We ran HSE06 hybrid DFT on Tc on Si's site in diamond cubic Si (Fd-3m) (charge 0, spin 1/2, about D2d symmetry, nucleus: Si with 4 Si at 2.35 to 2.36 Å, 3.87 Å from the atom with the most spin, mean of 8 alike) (remark: the isotropic part lacks core polarization) and found that its A_iso(²⁹Si) is -2.72 MHz and its axial spin-dipolar term b of the ²⁹Si A-tensor (A∥ = a_iso + 2b) is -0.56 MHz.